DFT results

non-polar orthorhombic (Pbcn) Hf0.5Zr0.5O2 with Sc on 12.5% of the cation sites and Mo on 6.25% of the cation sites (stress-free, one quasi-random Hf13Zr13Sc4Mo2O64 cell) was studied in r2SCAN+rVV10, where its effective coordination number of Mo equals 5.0, its mean bond length of Mo equals 1.874 Å, its effective coordination number of O equals 2.8 and its mean bond length of O equals 2.059 Å.